Calculated properties

## a free-standing (100) film of 6 cation layers cut from antipolar orthorhombic (Pbca) Hf0.5Zr0.5O2, indexed on a 10.0 × 5.2 × 5.1 Å cell, Hf and Zr in alternate planes, in-plane lattice relaxed, with areas as cut, bare
HSE06 on r2SCAN+rVV10 geometries results
remark: not checked against measurements; the k-mesh can miss a band edge
two-surface average ionization energy (IE): 8.18 eV
EA (average of both surfaces): 2.97 eV
computed bandgap (counting any surface states): 5.21 eV

## freestanding HfO2 thin film with (111) surfaces and 8 cation layers derived from the cubic P-43m structure, pristine surface, fixed symmetry
one-shot HSE06 on r2SCAN+rVV10 orbitals and geometries results
remark: not checked against measurements; keeps its phase only while its symmetry is held; the k-mesh can miss a band edge
ionisation potential referenced to the higher of the two faces' vacuum levels: 7.84 eV
IP (surface with the lower vacuum level): 7.79 eV
electron affinity of the surface with the higher vacuum level: 2.24 eV
electron affinity (E_vac − EC), lower-E_vac surface: 2.20 eV
computed bandgap (counting any surface states): 5.59 eV

## freestanding ZrO2 membrane with (100) faces and 6 cation layers, derived from the monoclinic P21/c polymorph, 2 O adsorbed as peroxide per 28 Å² cell on each surface
one-shot HSE06 on r2SCAN+rVV10 orbitals and geometries results
remark: not checked against measurements; the k-mesh can miss a band edge
two-surface average ionization energy (IE): 8.69 eV
EA (average of both surfaces): 4.37 eV
computed bandgap (counting any surface states): 4.32 eV